Simulation summary

Task: estimate the r2SCAN+U+rVV10 result for TiSbCO5 [P2_1/c].
Answer: density 4.46 g/cm³ and energy above competing phases 52 meV/atom

Q: What does DFT (r2SCAN) give for Ti3NbMn6Al2 [P3m1]?
A: The shear modulus is 82 GPa and the Young's modulus is 185 GPa.

Task: estimate the DFT (r2SCAN) result for Cs2PtHg [Cmcm].
Answer: energy of formation -0.19 eV per atom

Task: estimate the DFT (r2SCAN) result for Sr2Ge2Si [Fmmm].
Answer: volume 27.5 Å³ per atom